When the recoil ejection of Mo from the surface of initially clean Mo(100) surface with S at a coverage of 1.3 × 10¹⁴ cm⁻² (outward kick perpendicular to the surface on the Mo atom (9 Mo-Mo plus 1 Mo-S surface bonds, 1.42 Å below the top atom), 0.79 nm² supercell at 0 K) is calculated with r²SCAN, the mean molybdenum-molybdenum bond length to the surface before the kick is 2.90 Å, the Mo–S bond length to the surface before the recoil is 2.50 Å, the Bader effective charge of the struck molybdenum atom before momentum transfer is 0.14 e, the average net atomic charge (Bader) per Mo atom bonded to it before the recoil is applied is 0.04 e and the average net atomic charge (Bader) per S atom bonded to it before the recoil is applied is -0.93 e.
We ran TASK on an O vacancy with 2 Al in place of 2 Hf beside it near the interface of amorphous HfO2 on amorphous In2O3 (2.0 Å into the amorphous HfO2 from interface 1) (remark: one site in one model; a metastable level in HSE06; a nearby site is lower; a lower state of another sort isn't counted; includes a wider rearrangement of the stack; the same calculation in HSE06 missed its lab check) and found that its Fermi level above the amorphous In2O3 VBM at which charge states +1 and 0 have equal formation energy is 0.40 eV.
When the reaction H* + H* → H2(g) (recombinative desorption) at two neighbouring top atoms (Ga-H and Ga-H) on Al0.5Ga0.5N(0001) covered with H (H on three of every four top atoms, 1.02 nm² cell) is calculated with transition-state theory on r2SCAN+rVV10 (remark: this method missed its lab check on barriers; one random arrangement of the alloy), the log10 of the barrier-crossing rate constant (k in s⁻¹) at 700 °C is 1.7, the log10 of the barrier-crossing rate constant (k in s⁻¹) at 900 °C is 3.9 and the log10 of the barrier-crossing rate constant (k in s⁻¹) at 1100 °C is 5.5.
We ran RPBE//r2SCAN+rVV10 on the removal of one surface atom as TiI4(g) on I/TiN(100) with 5.6 I atoms nm⁻² adsorbed on the originally clean surface (surface unit cell of 0.71 nm²) (remark: not checked against measurements; an upper bound) and found that its lowest-energy removal cost among the sites examined, any ligands taken off the surface is 3.05 eV.
When a single oxygen vacancy near the interface between (100)-oriented orthorhombic Hf0.5Zr0.5O2 and the amorphous Al2O3 beneath it (2.1 Å into orthorhombic Hf0.5Zr0.5O2 from interface 1, site bonded to 2 Hf + 1 Zr) is calculated with TASK (remark: one site in one model; a metastable level in HSE06; the same calculation in HSE06 missed its lab check), the E_t − E_V (0/-1, o-Hf0.5Zr0.5O2) is 5.08 eV and the E_t − E_V (-1/-2, o-Hf0.5Zr0.5O2) is 4.78 eV.
We ran r²SCAN on an O-vacancy defect close to the Al2O3-on-InP(001) interface (InP termination: In) (5.8 Å into the amorphous Al2O3 from interface 1, the upper cation-terminated (001) face of InP against Al2O3, at a site bonded to 3 Al, Fermi level at the VBM of InP, against O2 molecules) (remark: one site in one model; not checked against measurements) and found that its ΔH_f (q = +1) is 5.05 eV and its ΔH_f (q = 0) is 6.78 eV.
We ran PBEsol on HSE06 geometries on Ga on Si's site next to O on C's site in 4H-SiC [P63mc] (4H polytype, charge 0, spin 1/2, on the hexagonal site of Si and the quasi-cubic site of C, about C1 symmetry, nucleus: Ga with 3 C at 1.96 Å and 1 O at 2.15 Å, part of the defect, 3.37 Å from the atom with the most spin) (remark: the isotropic part lacks core polarization) and found that its isotropic hf interaction constant a of ⁶⁹Ga is 39.5 MHz and its b(⁶⁹Ga) (axial hf term, A∥ = a + 2b) is 11.7 MHz.
When the reaction SnCl2(g) + H* → SnHCl2* (insertion in a surface bond) at a surface Ge atom on H-covered Ge(001)-2×1 (2.56 nm² cell) is calculated with r2SCAN+rVV10 (remark: not checked against measurements), the pre-reaction adsorption energy, negative when bound is -0.77 eV and the ΔE_rxn from the separated reactants to the product is -0.70 eV.
We ran RPBE on r2SCAN+rVV10 geometries on the short-circuited Mo(110)/Pca2_1-ZrO2(001)/Mo(110) heterostructure (8 cation planes thick, bcc Mo strained to fit the film, abrupt single-domain model, polarization counted from cubic fluorite, with 1/2 O removed for each outermost cation at its top interface, at the bottom electrode) (remark: the same calculation in r2SCAN+rVV10 missed its lab check; includes any change in the interface's bonding) and found that its n-type SBH difference between polarization states (away from minus toward the electrode) is -0.03 eV.
When the Ag interstitial in α-Al2O3 [No. 167] (charge +2, spin 1/2, about Ci symmetry, nucleus: O with 4 Al at 1.92 to 2.10 Å and 1 Ag at 2.07 Å, 2.07 Å from the atom with the most spin, mean of 4 alike) is calculated with r2SCAN on HSE06 geometries (remark: in a test radical the isotropic part was over 25% off the all-electron value), the isotropic ¹⁷O hyperfine constant A_iso is -44.5 MHz and the A_dip(¹⁷O) (A∥ = A_iso + 2A_dip) is -24.5 MHz.
We ran HSE06 on r2SCAN geometries on an O atom (bonded to 1 Ga and 3 Zn at 1.88 to 2.08 Å) (the lower in coupling of 2 such) in a-Ga-Zn-O (cation ratio Ga:Zn = 1:5) (pristine structure from quench run 5) (remark: such values missed their lab check; a learned potential made the glass) and found that its ¹⁷O quadrupolar coupling constant C_Q is -2.53 MHz.
When Sn on C's site next to interstitial C in C [Fd-3m] (charge -1, Cs symmetry, local vibrational mode: the 2nd highest of 5 found about its light atoms) is calculated with RPBE at r2SCAN's lattice (remark: the defect has a further local mode, which wasn't calculated), the ν_harm is 1631 cm^-1.
When the F-Si pair (F_{O}–Si_{Hf}) in zircon-type HfSiO4 (charge 0, spin 1/2, about C1 symmetry, nucleus: F with 1 Si at 1.62 Å and 1 Hf at 2.43 Å, part of the defect, 2.78 Å from the atom with the most spin) is calculated with r2SCAN on HSE06 geometries (remark: in a test radical the isotropic part was over 25% off the all-electron value), the ¹⁹F isotropic hyperfine interaction A_iso is 268 MHz and the anisotropic hf coupling A_aniso of ¹⁹F (A∥ = A_iso + 2A_aniso) is 22.2 MHz.
We ran LC-ωPBE-D3(BJ)/SMD//B3LYP-D4 on NH3-mediated Si–Ge bond hydrolysis in Si(GeH3)2(OH)–GeH3 (SiGe cluster model) in water (with 3 extra explicit water molecules and 1 M etchant, via an associative route other than the lowest route identified) (remark: this method missed its lab check; ωB97M-V's barriers for Ge and SiGe are far above those from measured etch rates) and found that its ΔG‡(25 °C, largest rise from reactants or any earlier minimum) is 59.8 kJ mol⁻¹.
When an H atom (neighbours Ga at 1.74 Å (which has 4 O), In at 1.99 Å (5 O); nearest O at 2.48 and 2.48 Å) at an O vacancy holding two H (charge 0; as two H on metals; the missing O was bonded to 1 In and 2 Ga; nearest metals Ga at 2.0 Å, In at 2.0 Å, Ga at 2.4 Å, Ga at 3.0 Å and Ga at 3.2 Å) in amorphous In-Ga oxide (In:Ga = 1:5) is calculated with r²SCAN (remark: such values missed their lab check, which had only other elements; a learned potential made the glass), the quadrupolar coupling C_Q(²H) is 0.039 MHz and the EFG asymmetry parameter η is 0.84.
We ran r2SCAN+rVV10 on polar o-ZrO2 with 12.5% of the cations replaced by Tb and 3.12% of the O sites left vacant as compensation (zero pressure, one Zr28Tb4O62 SQS) (remark: a more distorted form of the stress-free polar phase is lower) and found that its effective coordination of Tb atoms is 6.9, its average bond distance of Tb to its bonded neighbors is 2.318 Å, its effective coordination of Zr atoms is 6.5, its average bond distance of Zr to its bonded neighbors is 2.137 Å, its effective coordination of O atoms is 3.3 and its average bond distance of O to its bonded neighbors is 2.150 Å.
We ran HSE06 on r2SCAN geometries on a Ga atom (bonded to 4 O at 1.80 to 1.88 Å) in amorphous Ga-Zn oxide (Ga:Zn = 1:2) (defect-free, quenched sample 7) (remark: such values missed their lab check; a learned potential made the glass) and found that its C_Q(⁷¹Ga) is -8.7 MHz.
When Mg on Si's site next to interstitial Li in α-quartz SiO2 [P3221] (charge 0, spin 1/2, about C1 symmetry, nucleus: Mg with 4 O at 1.83 to 1.99 Å and 1 Li at 2.60 Å, part of the defect, 1.99 Å from the atom with the most spin) is calculated with PBEsol on HSE06 geometries (remark: the isotropic part lacks core polarization), the ²⁵Mg Fermi contact term a_iso is 2.77 MHz and the anisotropic ²⁵Mg hyperfine coupling constant b (A∥ = a + 2b) is -0.18 MHz.
We ran HSE06 on r2SCAN geometries on an In atom (bonded to 6 O; 3.87 Å from the defect) at interstitial H (charge -1; as a hydroxyl; nearest metals Ga at 2.4 Å, Ga at 2.4 Å, Zn at 2.6 Å, Ga at 3.2 Å and Ga at 3.3 Å) in amorphous InGaZnO4 generated with a cooling rate of 3 K/ps (remark: such values missed their lab check, which had only other elements; a learned potential made the glass; it may ionize in a larger cell; metals trap two of the electrons, and in HSE06 such forms are almost never as stable as charge +1) and found that its ¹¹⁵In C_Q is -267 MHz.
When an unsupported Ø 2 nm nanowire with [111] axial orientation, made of IrAl [No. 221] (122 atoms per unit cell, composition Al61Ir61) is calculated with PBEsol on rescaled r2SCAN geometries (remark: this method missed its lab check on elements' work functions), the work function is 5.00 eV.
We ran r2SCAN+rVV10 on an O atom (in OH; bonded to H, and to 3 Pd of the surface) of the adsorbed product of the step H2O → OH* + H* (H2O dissociates at a bond to H) on pristine Pd(111) (surface coverage 0.95 nm⁻²) (remark: the product may have lower forms) and found that its O–H bond length is 0.96 Å, its shortest O–Pd_surf bond distance is 2.15 Å, its longest O–Pd bond length to the surface is 2.16 Å and its height above the topmost non-hydrogen atom of the adsorbate-free surface is 1.4 Å.
We ran ωB97M-V//r2SCAN+rVV10 on MgCp2 adsorbed on bare InP(110) (molecular adsorption, coverage 0.68 nm⁻²) (remark: the same calculation in r2SCAN+rVV10 missed its lab check; partly dissociated, with a bond stretched by over 18%) and found that its energy of adsorption, negative when adsorption is favorable is -1.29 eV.
We ran rev-vdW-DF2 on the L12 Al3Sc(111) / one sheet of h-BN / L12 Al3Sc(111) junction (listed from the bottom up, matched at 3:16:3 surface cells, each crystal's close-packed rows turned from the last one's by 30° then 30°, the two leads aligned, taking the sheet's zigzag rows) (remark: the same calculation in r2SCAN missed its lab check; an idealized interface) and found that its work of adhesion (between the h-BN and the upper Al3Sc) is 0.34 J/m².
We ran ωB97M-V/SMD//B3LYP-D4 with 12 explicit outer waters on [TeO2(C6H4O2)(OH)2]²⁻ dissolved in water (octahedral, singlet, ligand bound by 2 phenolic O; ligand, in any protonation state: catecholate) and found that its net intrinsic atomic orbital charge of the outer-sphere water molecules is -0.52 e.
When cubic BN (F-43m) with Cd on 3.12% of the B sites (2.7×10²¹ cm⁻³) (periodic array of neutral dopants, at the undoped r2SCAN lattice, no spin-orbit coupling) is calculated with r²SCAN (remark: not checked against measurements; the valence band edge is ill-defined), the change in energy with doping of the lowest level split from the top of the valence band, for majority spin is -0.536 eV, the share of the majority-spin VBM spectral weight carried by the lowest split level is 54 %, the doping-induced energy shift of the second-lowest VBM sublevel, majority spin is 0.571 eV and the spectral weight of the 2nd-lowest sublevel of the split VB edge for majority spin is 39 %.
When a Zn atom (bonded to 4 O; 3.07 Å from the defect) at an O vacancy holding one H (charge +1; as H on metal; the missing O was bonded to 1 Ga and 3 Zn; nearest metals Ga at 1.9 Å, Zn at 2.1 Å, Zn at 2.7 Å, Ga at 2.8 Å and Zn at 3.1 Å) in a-Ga-Zn-O (cation ratio Ga:Zn = 1:1) is calculated with HSE06 on r2SCAN geometries (remark: such values missed their lab check; a learned potential made the glass), the ⁶⁷Zn quadrupole coupling constant (C_Q) is 23.5 MHz.
When HCN adsorbed on Ir(111) precovered with 3.9 N per nm² (1.03 nm² cell) is calculated with rev-vdW-DF2, the shortest N–Ir bond length between adsorbate and surface is 1.95 Å, the internal C-H bond length of the adsorbate is 1.07 Å and the internal C-N bond length of the adsorbate is 1.16 Å.
We ran CCSD(T)//ωB97X-D3(BJ) on gaseous MoCp(OH)2 (name: (cyclopentadienyl)dihydroxomolybdenum) (remark: not checked against measurements) and found that its VDE of the anion is 1.11 eV.
We ran BEEF-vdW on rev-vdW-DF2 geometries on an ordered monolayer of the phosphonic acid C6H6F9O3P (R-PO(OH)2 → RPO3H* + ½ H2, R = 1H,1H,2H,2H-perfluorohexyl) on pristine Pt(111) (3 × 10¹⁴ molecules/cm², 1 per cell) (remark: not checked against measurements) and found that its average reaction energy per adsorbate (uncoated surface and gas as reference, negative = favourable) is -0.80 eV and its work function of the unfunctionalized surface is 5.92 eV.
We ran HSE06 on r2SCAN geometries on AlP (F-43m) with Sn on 1.56% of the Al sites (3.8×10²⁰ cm⁻³) (periodic array of neutral dopants, at the undoped r2SCAN lattice, no spin-orbit coupling) (remark: not checked against measurements) and found that its valence-band shift ΔE_v relative to the undoped crystal, aligned at the host cores is -0.018 eV, its fraction of spectral weight preserved at the valence band edge is 99 %, its tin character of the valence band edge is 0.3 %, its conduction-band shift ΔE_c relative to the undoped crystal, aligned at the host cores is -0.050 eV, its retained spectral weight at the conduction band minimum (CBM) is 99 % and its Sn-projected weight of the conduction-band edge is 2.8 %.
When the F-Hf pair (F_{O}–Hf_{Y}) in bixbyite Y2O3 (ground-state configuration in each charge state) is calculated with DD-r2SCAN (remark: not checked against measurements), the (0/-) level relative to the valence band maximum is 6.26 eV, the ∂(ε(0/-1) − E_VBM)/∂P is 35 meV/GPa and the d[E_C − ε(0/-1)]/dP is -6 meV/GPa.
We ran r2SCAN+rVV10 on rescaled r2SCAN geometries on helium trapped by the silicon vacancy in Ni2Si [No. 62] (He coordinated by 10 Ni) (remark: not checked against measurements) and found that its ZPE-uncorrected E_bind(He_i–vacancy) with attraction taken as positive is 2.73 eV and its He–vacancy binding energy (relative to interstitial He, positive for attraction, with r2SCAN ZPE correction) is 2.78 eV.